Computed values

formula  case  functional  remark  ⁶⁷Zn NMR quadrupolar coupling parameter C_Q [MHz]
a-InGaZnO$_{4}$ at a low density of 5.24 g/cm³  Zn atom (bonded to 4 O; 3.33 Å from the defect) at an O vacancy (charge +2; the missing O was bonded to 1 Ga and 2 Zn; nearest metals Zn at 1.9 Å, Zn at 2.0 Å, Ga at 2.2 Å, Zn at 3.3 Å and Ga at 3.5 Å)  LAK on r²SCAN geometries  such values missed their lab check; a learned potential made the glass  -19.3